First-principles data

Task: estimate the rev-vdW-DF2 result for surface-bound AlCl on the (100) facet of rhodium (periodic surface cell of 1.16 square nanometres).
Answer: electron work function at a surface coverage of 0.9 nm⁻² 5.79 eV, mean Bader partial charge summed over each adsorbate, at 0.9 adsorbates per square nanometer 1.12 e, electron work function at a surface coverage of 6.9 nm⁻² 6.79 eV, mean Bader partial charge summed over each adsorbate, at 6.9 adsorbates per square nanometer 1.18 e, electron work function at a surface coverage of 8.6 nm⁻² 5.66 eV and mean Bader partial charge summed over each adsorbate, at 8.6 adsorbates per square nanometer 1.16 e

Task: estimate the RPBE on rescaled r²SCAN geometries result for a free-standing 0.43 nm diameter [001] nanowire of Al3Ti in I4/mmm (D022 structure, 8 atoms per repeat, as Al6Ti2) (remark: this method missed its lab check on elements' work functions; partly reconstructed from the ideal cut).
Answer: WF 3.62 eV

Task: estimate the rev-vdW-DF2 result for OH-covered Al/Ru-terminated RuAl(110) (periodic surface cell of 1.01 square nanometres).
Answer: electron work function at a surface coverage of 7.9 nm⁻² 2.50 eV, mean Bader partial charge summed over each adsorbate, at 7.9 adsorbates per square nanometer -0.88 e, electron work function at a surface coverage of 9.9 nm⁻² 3.08 eV and mean Bader partial charge summed over each adsorbate, at 9.9 adsorbates per square nanometer -0.79 e

Q: What does PBEsol on rescaled r²SCAN geometries give for a suspended 0.75 nm diameter [100]-oriented nanowire of tetragonal Os₂Al₃ in No. 139 (wire stoichiometry Al₆Os₄, 10 atoms in the 1D unit cell) (remark: this method missed its lab check on elements' work functions)?
A: The WF is 4.32 eV.

Q: What does rev-vdW-DF2//r²SCAN+rVV10 give for bare ZrN(100) following iodine adsorption, 7.2 × 10¹⁴ cm⁻² I added (in-plane supercell area: 0.84 nm2)?
A: The work function (WF) is 5.08 eV and the modification-induced work function change, ΔΦ is 2.35 eV.

Q: What does PBEsol on rescaled r²SCAN geometries give for a free-standing 1.02 nm diameter [100] nanowire of Nb3Al in Pm-3n (24 atoms per repeat, as Al6Nb18) (remark: this method missed its lab check on elements' work functions)?
A: The WF is 3.97 eV.

Q: What does RPBE on rescaled r²SCAN geometries give for a free-standing 1.19 nm thick (110) film of ScAl in Pm-3m (5 atomic layers) (remark: this method missed its lab check on elements' work functions)?
A: The WF is 3.61 eV.

Task: estimate the PBEsol on rescaled r²SCAN geometries result for a free-standing (110) slab, 1.11 nm thick, of cubic TaC (tantalum(IV) carbide) in No. 225 (7-layer slab) (remark: this method missed its lab check on elements' work functions).
Answer: WF 4.12 eV

Q: What does rev-vdW-DF2 give for atomic Ni adlayer on Al-terminated Ni₂Al₃(10-11) (periodic surface cell of 1.21 square nanometres)?
A: The electron work function at a surface coverage of 8.3 nm⁻² is 4.67 eV, the mean Bader partial charge summed over each adsorbate, at 8.3 adsorbates per square nanometer is -1.24 e, the electron work function at a surface coverage of 10.8 nm⁻² is 4.78 eV, the mean Bader partial charge summed over each adsorbate, at 10.8 adsorbates per square nanometer is -1.10 e, the electron work function at a surface coverage of 12.4 nm⁻² is 4.84 eV and the mean Bader partial charge summed over each adsorbate, at 12.4 adsorbates per square nanometer is -1.05 e.

Task: estimate the RPBE//r²SCAN+rVV10 result for initially clean Au(100) after adsorption of 8.9 I atoms per nm² (in-plane supercell area: 1.34 nm2) (remark: a rebuilt layer, which a real surface needn't reach; r2SCAN+rVV10 missed its lab check on level shifts).
Answer: work function (WF) 5.67 eV and modification-induced work function change, ΔΦ 0.82 eV

Q: What does r²SCAN+rVV10 give for initially clean Nb(110) after adsorption of 4.3 N atoms per nm² (in-plane supercell area: 0.92 nm2) (remark: this method missed its lab check on level shifts)?
A: The work function (WF) is 4.35 eV and the modification-induced work function change, ΔΦ is -0.34 eV.

Q: What does PBEsol on rescaled r²SCAN geometries give for a free-standing (001) slab, 1.08 nm thick, of tetragonal Al₃Zr (zirconium trialuminide) in No. 139 (D0₂₃, 7 atomic layers, symmetric Al termination, cleaved 2.14 Å above the next Al–Zr plane) (remark: this method missed its lab check on elements' work functions)?
A: The WF is 4.32 eV.

Task: estimate the RPBE on rescaled r²SCAN geometries result for a free-standing (0001) slab, 5.1 nm thick, of hexagonal Ti (titanium) in No. 194 (22-layer slab) (remark: this method missed its lab check on elements' work functions).
Answer: WF 3.98 eV

Task: estimate the r²SCAN result for a free-standing (111) slab, 1.77 nm thick, of cubic CoSi (cobalt monosilicide) in No. 198 (thickness: 28 atomic layers, surfaces: nonequivalent, top termination: Co, cut 0.71 Å above the next Si layer) (remark: this method missed its lab check on elements' work functions; magnetic here, unlike the bulk, perhaps spuriously).
Answer: average work function of the top and bottom surfaces 4.87 eV

Q: What does RPBE//r²SCAN+rVV10 give for W(110), with half a layer of O in threefold hollows (2×1), after adsorbing 14.2 F per nm² (1.13 nm² cell) (remark: a rebuilt layer, which a real surface needn't reach; r2SCAN+rVV10 missed its lab check on level shifts)?
A: The work function (WF) is 6.01 eV and the modification-induced work function change, ΔΦ is 1.16 eV.

Task: estimate the rev-vdW-DF2 result for adsorbed NH on Al/Cu-terminated θ-CuAl₂(101) (periodic surface cell of 1.41 square nanometres) (remark: lies above a mixture of thinner and denser layers in rev-vdW-DF2).
Answer: electron work function at a surface coverage of 2.1 nm⁻² 4.29 eV and mean Bader partial charge summed over each adsorbate, at 2.1 adsorbates per square nanometer -1.61 e

Q: What does RPBE on rescaled r²SCAN geometries give for a suspended 0.87 nm diameter [111]-oriented nanowire of cubic OsSi (osmium monosilicide) in No. 221 (wire stoichiometry Os₁₂Si₁₂, 24 atoms in the 1D unit cell) (remark: this method missed its lab check on elements' work functions)?
A: The WF is 4.80 eV.

Task: estimate the rev-vdW-DF2 result for an adsorbed layer of NH₂ on Al-terminated NiAl(100) (periodic surface cell of 1.0 square nanometres) (remark: a forced packing, past saturation).
Answer: electron work function at a surface coverage of 16.1 nm⁻² 2.47 eV and mean Bader partial charge summed over each adsorbate, at 16.1 adsorbates per square nanometer -0.83 e

Task: estimate the RPBE on rescaled PBEsol geometries result for a free-standing (100) slab, 1.21 nm thick, of cubic Ni (nickel) in No. 225 (7-layer slab) (remark: this method missed its lab check on elements' work functions).
Answer: WF 4.71 eV

Task: estimate the PBEsol on rescaled r²SCAN geometries result for a free-standing (111) slab, 3.11 nm thick, of cubic Ir (iridium) in No. 225 (slab of 14 atomic layers, ordered F adlayer (7.8 atoms/nm²) on the top surface) (remark: this method missed its lab check on elements' work functions).
Answer: average work function of the top and bottom surfaces 6.47 eV

Q: What does RPBE on rescaled r²SCAN geometries give for a free-standing (10-11) slab, 2.95 nm thick, of hexagonal Re (rhenium) in No. 194 (28-atomic-layer slab, Re-terminated on both sides with an unrelaxed first interlayer spacing of 0.35 Å) (remark: this method missed its lab check on elements' work functions)?
A: The WF is 4.79 eV.

Q: What does RPBE on rescaled r²SCAN geometries give for a free-standing (0001) slab, 0.39 nm thick, of hexagonal Al₃Ir in No. 194 (3-layer slab, Al-terminated on both sides, surface layer 1.32 Å above the next Al/Ir layer before relaxation) (remark: this method missed its lab check on elements' work functions; run without spin, though it may be magnetic)?
A: The WF is 3.41 eV.

Task: estimate the PBEsol on rescaled r²SCAN geometries result for a free-standing (110) slab, 0.21 nm thick, of cubic OsAl in No. 221 (1 monolayer) (remark: this method missed its lab check on elements' work functions; the relaxation wasn't fully converged).
Answer: WF 5.07 eV

Q: What does RPBE on rescaled r²SCAN geometries give for a free-standing 0.87 nm thick (111) film of TiSi2 in Fddd (with a the shortest axis and c the longest, 14 atomic layers, both faces Si-terminated and cut 0.28 Å above the next Si layer, with 4.4 N atoms/nm² adsorbed in an ordered layer on the top face) (remark: this method missed its lab check on elements' work functions)?
A: The average work function of the top and bottom surfaces is 4.74 eV.